Computed values

Formula, Space group, Case, Method, Average isomer shift relative to Ru metal [mm/s]
Zr2Ru3Bi2, R3m, 99Ru Mössbauer resonance, r2SCAN, -0.59
Hf5ZrRu6, Cmmm, 99Ru Mössbauer resonance, r2SCAN, -0.09